HSE06 run on HfTiNbSi6 in Imm2, (110) surface, 9.1 Å film finished: work function = 3.87 eV